Computed values

| crystal | space group | system | method | remark | result |
|---|---|---|---|---|---|
| C40 NbGe2 | - | W substitutional on Nb (WNb), 1-in-9 replacement | hybrid DFT (HSE06) | - | density of states within about 0.4 eV of the Fermi energy 0.277 states/eV per atom |
| SrCu2As2 | P4/nmm | (100) surface, 10.6-Å-thick slab | optPBE-vdW | doubtful: it includes the strain energy of another functional's geometry | surface energy 0.78 J/m^2 |
| BaFe2Al9 | P6/mmm | - | HSE12s | - | density of states within about 0.4 eV of the Fermi energy 0.437 states/eV per atom |
| Sc6As2S | C2/m | (110) surface, 7.0-Å-thick slab | PET-OMat-S (machine-learned potential) | - | surface energy 1.24 J/m^2 |
| ordered Hg0.2Zn0.8Te | Imm2 | (100) surface, 4.3-Å-thick slab | HSE03 | doubtful: it includes the strain energy of another functional's geometry | surface energy 0.18 J/m^2 |
| Ag5Ga4 | I4/mmm | - | DFT-PBEsol | - | density of states within about 0.2 eV of the Fermi energy 0.296 states/eV per atom |
| Cr3Si-type Nb3Si | - | - | r2SCAN+D3(BJ) | - | density of states within about 0.4 eV of the Fermi energy 1.014 states/eV per atom |
| Zr4Sn2CN | P-3m1 | neutral Sn-on-Zr antisite (next to 3 C), 32-atom cell | DFT (r2SCAN) | - | average displacement of first-nearest-neighbor atoms away from the defect site 0.074 angstrom; maximum host-atom displacement 0.083 angstrom |